LDA gives the (001) face of indium nickel oxide (InNiO₃) [Pnma] (10.2-Å-thick slab) a net moment of 0.08 μB per atom.